DFT results

According to MACE-MPA-0 (machine-learned potential), Al6N4AsP [Cm] has a shear sound speed (polycrystalline) of 4.225 km/s and an elastic-constant Debye temperature TD of 590.8 K.

At the r²SCAN-L level, a Zr_i^0 center in ZrHfC2 [P-3m1] (36-atom simulation cell, with respect to the elemental phases) (remark: doubtful: it includes the strain energy of another functional's geometry) shows a formation enthalpy of 9.33 eV.

According to HSE06, the TiZr2Mg2 (110) surface [I4/mmm] (8.5 Å slab) has a D(E) averaged from about 0.2 eV below to about 0.2 eV above EF of 0.742 states/eV per atom.

At the PBEsol level, the In2AuPd8 (100) surface [C2/m] (13.4 Å slab) shows a surface energy of 1.60 J/m^2.